- ScNiZn11 [C2/m, #12]: r2SCAN ρλ figure of merit along the worst transport axis 13.3 ×10⁻¹⁶ Ω m²
- Sr2LaPt4Ga3 [P-4m2]: r2SCAN ρλ figure of merit along the worst transport axis 37.4 ×10⁻¹⁶ Ω m²
- Ti3Co2Ni [P4/mmm, #123]: r2SCAN ρλ figure of merit along the worst transport axis 39.2 ×10⁻¹⁶ Ω m²
- Sc8PtAl2 [Immm, #71]: r2SCAN ρλ figure of merit along the worst transport axis 108 ×10⁻¹⁶ Ω m²
- MnVS4 [C2/m, #12]: r2SCAN+rVV10 ρλ figure of merit along the worst transport axis 149 ×10⁻¹⁶ Ω m², degree of transport spin polarisation 97 %
- NaAg5Br8 [I-4, #82]: r2SCAN+rVV10 ρλ figure of merit along the worst transport axis 81.2 ×10⁻¹⁶ Ω m²
- Mn3Pt4Au [Pmmm, #47]: r2SCAN ρλ figure of merit along the worst transport axis 22.2 ×10⁻¹⁶ Ω m², degree of transport spin polarisation 43 %
- BaCu2Al2 [I4/mmm]: r2SCAN ρλ figure of merit along the worst transport axis 22.6 ×10⁻¹⁶ Ω m²
- Ag2InAl [Pmm2, #25]: r2SCAN ρλ figure of merit along the worst transport axis 15.3 ×10⁻¹⁶ Ω m²
- Sc4NiZn2Ga [R-3m, #166]: r2SCAN ρλ figure of merit along the worst transport axis 15.7 ×10⁻¹⁶ Ω m²
- RhPdPt4 [Fddd, #70]: r2SCAN ρλ figure of merit along the worst transport axis 7.45 ×10⁻¹⁶ Ω m², degree of transport spin polarisation 8 %
- Sc2CoSn2 [I41/amd, #141]: r2SCAN ρλ figure of merit along the worst transport axis 60.4 ×10⁻¹⁶ Ω m², degree of transport spin polarisation 99 %
- BiPdSe [P3m1]: r2SCAN ρλ figure of merit along the worst transport axis 19.6 ×10⁻¹⁶ Ω m²
- BaPd2Sn5 [Immm, #71]: r2SCAN ρλ figure of merit along the worst transport axis 31.3 ×10⁻¹⁶ Ω m²
- Sr5Cu3 [I4/mcm, #140]: r2SCAN ρλ figure of merit along the worst transport axis 40.9 ×10⁻¹⁶ Ω m²
- Cr4MnAl [P4/mmm]: r2SCAN ρλ figure of merit along the worst transport axis 31.4 ×10⁻¹⁶ Ω m², degree of transport spin polarisation 80 %
- YBi3 [Pmm2]: r2SCAN+rVV10 ρλ figure of merit along the worst transport axis 165 ×10⁻¹⁶ Ω m²
- Sc4BSe3 [Cmmm, #65]: r2SCAN ρλ figure of merit along the worst transport axis 28.4 ×10⁻¹⁶ Ω m²
- YNi4As2 [R-3m, #166]: r2SCAN ρλ figure of merit along the worst transport axis 56.8 ×10⁻¹⁶ Ω m²
- CaFe5Si3 [Cmcm, #63]: r2SCAN ρλ figure of merit along the worst transport axis 28.8 ×10⁻¹⁶ Ω m², degree of transport spin polarisation 47 %
- BaSrZn3 [Cmcm]: r2SCAN+rVV10 ρλ figure of merit along the worst transport axis 35.2 ×10⁻¹⁶ Ω m²
- Sc2PdAg [P4/mmm, #123]: r2SCAN ρλ figure of merit along the worst transport axis 8.64 ×10⁻¹⁶ Ω m²
- Hf2MnPt [P4/mmm, #123]: r2SCAN ρλ figure of merit along the worst transport axis 18.1 ×10⁻¹⁶ Ω m²
- ZrCo2Ni [Cmcm]: r2SCAN ρλ figure of merit along the worst transport axis 36.7 ×10⁻¹⁶ Ω m²
- Ca2In5Sn5 [P-1, #2]: r2SCAN ρλ figure of merit along the worst transport axis 23.1 ×10⁻¹⁶ Ω m²
- ZrNi6Zn5 [P2/m]: r2SCAN ρλ figure of merit along the worst transport axis 27.2 ×10⁻¹⁶ Ω m²
- Ta2Co3Rh3 [Pmmm, #47]: r2SCAN ρλ figure of merit along the worst transport axis 20.9 ×10⁻¹⁶ Ω m², degree of transport spin polarisation -29 %
- Ta4Sb [I4/m, #87]: r2SCAN ρλ figure of merit along the worst transport axis 33.9 ×10⁻¹⁶ Ω m²
- Pu7PBr12 [R-3, #148]: r2SCAN+U ρλ figure of merit along the worst transport axis 211 ×10⁻¹⁶ Ω m², degree of transport spin polarisation 100 %
- Y4Ir3Au [P4/mmm, #123]: r2SCAN ρλ figure of merit along the worst transport axis 14.6 ×10⁻¹⁶ Ω m², degree of transport spin polarisation 34 %
- VRh2Pt4 [C2/m, #12]: r2SCAN ρλ figure of merit along the worst transport axis 12.0 ×10⁻¹⁶ Ω m², degree of transport spin polarisation 3 %
- Sc3Se2S2 [C2/m, #12]: r2SCAN ρλ figure of merit along the worst transport axis 30.7 ×10⁻¹⁶ Ω m²